Within r2SCAN, Mn₄Ge₂CN in P3̄m1 is found to have a formation energy per atom of -0.19 eV per atom.

Within r²SCAN+U, FeV(PO₄)₂ in P1 is found to have a n(Fe 3d) per atom summed over filled states of 5.6, an occupied Fe 3d band centre relative to the VBM of -7.11 eV, a n(V 3d) per atom summed over filled states of 3.0, an occupied V 3d band centre relative to the VBM of -2.91 eV, a n(P 3p) per atom summed over filled states of 1.0 and an occupied P 3p band centre relative to the VBM of -6.81 eV.

SrCrCuAs₂ in I4̄m2 was studied in r2SCAN, where its fractional change in magnetic moment per fractional change in volume equals 0.43 and its hydrostatic bulk modulus equals 60.6 GPa.

Within r2SCAN, CsPdF₃ in Pm3̄m is found to have an electron DOS effective mass of 4.2 mₑ, a N_c at 300 K of 2.2e+20 cm⁻³, an energy offset of the next same-spin conduction band of 0.64 eV, a hole mass of 1.0 mₑ, a m_dh* of 9.7 mₑ and an effective density of states at the valence band edge at 300 K of 7.6e+20 cm⁻³.

Within r2SCAN, Mg4Pd2In in P63/mmc is found to have a real dielectric function ε_1(633 nm) of -19 and an imaginary relative permittivity (2nk) at 633 nm of 16.

Mn₂P₂O₇ in P2₁/c was studied in r²SCAN+U, where its average Bader volume of Mn equals 10.5 Å3, its average Bader volume of P equals 2.7 Å3 and its average Bader volume of O equals 14.2 Å3.

Y₂FeCoGe₄ in Amm2 was studied in r2SCAN, where its fractional change in magnetic moment per fractional change in volume equals 1.56 and its hydrostatic bulk modulus equals 101 GPa.

SrMg2Ni9 in R-3m was studied in r2SCAN, where its ρλ figure of merit along the worst transport axis equals 17.6 ×10⁻¹⁶ Ω m² and its charge-current spin polarization P_j equals 29 %.

PdTeO3 in P21/m was studied in r²SCAN+rVV10, where its electron effective mass m* equals 0.66 mₑ.

C13H8ClNO4 in Cc was studied in r²SCAN + SOC, where its bandgap (r2SCAN, SOC included) equals 2.47 eV.

C26H38N6Ni in C2/m was studied in r²SCAN+rVV10, where its electron effective mass m* equals 12.00 mₑ.

Within r²SCAN+rVV10, PbZr4S8 in R-3m is found to have a formation energy per atom of -1.63 eV per atom.

Within r2SCAN, KIrZnH₆ in P312 is found to have an electron effective mass m* of 0.85 mₑ.

Within r2SCAN, Ni₆Pd₂N in Fm3̄m is found to have a total magnetic moment per atom of 0.50 Bohr magnetons per atom.

Within r²SCAN + SOC, K4HCl2F in P2/m is found to have a spin-orbit-induced spin splitting in the valence band of 0.00 meV, a valence-band linear Rashba/Dresselhaus spin-splitting coefficient of 0.00 eV Å, a SOC-induced conduction-band spin splitting of 0.00 meV and a conduction-band spin-splitting constant α of 0.00 eV Å.

AgCuTiTe3 in C2/m was studied in r²SCAN+rVV10 shifted to the HSE06 gap, where its calculated offset of the absorption onset above the band gap equals 0.18 eV, its direct absorption edge (α = 10 μm⁻¹) equals 0.91 eV, its α at 589 nm (direct transitions only) equals 37 per μm and its ideal solar conversion efficiency of a 0.5 micron thick PV cell without phonon-assisted absorption equals 14.9 %.

Within r²SCAN+rVV10 shifted to the HSE06 gap, Sr₂UP₃ in C2/m is found to have a refractive index at 589 nm for light polarized at 5° to a of 4.01, a n(589 nm) nearly ⊥ ab of 3.80 and a n (E ∥ b, λ = 589 nm) of 4.14.

Within r2SCAN, BaCu₂SiSeS₃ in P1 is found to have a n(Ba 5p) per atom summed over filled states of 6.0, an occupied Ba 5p band centre relative to the VBM of -13.11 eV, a n(Cu 3d) per atom summed over filled states of 9.8, an occupied Cu 3d band centre relative to the VBM of -1.72 eV, a n(Si 3p) per atom summed over filled states of 2.2 and a n(Se 4p) per atom summed over filled states of 4.9.

Within r2SCAN, YFe2Co in R-3m is found to have a total magnetic moment per atom of 1.49 Bohr magnetons per atom.

Sr₂Ag₃Ga₅ in Ibam was studied in r2SCAN, where its n(Ag 4d) per atom summed over filled states equals 9.7, its occupied Ag 4d band center relative to the Fermi level equals -5.28 eV, its n(Ga 4s) per atom summed over filled states equals 1.3, its occupied Ga 4s band center relative to the Fermi level equals -6.21 eV, its n(Ga 4p) per atom summed over filled states equals 2.5 and its occupied Ga 4p band center relative to the Fermi level equals -2.64 eV.

TaP₂O₇ in P2₁ was studied in r2SCAN, where its formation energy per atom equals -2.49 eV per atom.

Fe₇Se₈ in P3₁21 was studied in r2SCAN, where its calculated direct band gap deformation potential ∂E_g,dir/∂ln V equals 2.26 eV, its fractional change in magnetic moment per fractional change in volume equals 0.35 and its hydrostatic bulk modulus equals 66.7 GPa.

YHfCu2Ga2 in P-6m2 was studied in r2SCAN, where its absorption cross section per unit volume of a small sphere in water from 400 to 700 nm equals 19 μm²/μm³ and its absorption cross section per unit volume of a small sphere in water from 700 to 1350 nm equals 6.5 μm²/μm³.

ordered In₀.₅Ga₁.₅Sn in Cmcm was studied in r2SCAN, where its shortest Ga–Ga bond length equals 2.86 Å, its Ga–Sn nearest-neighbor distance equals 2.90 Å and its In–Ga nearest-neighbor distance equals 2.91 Å.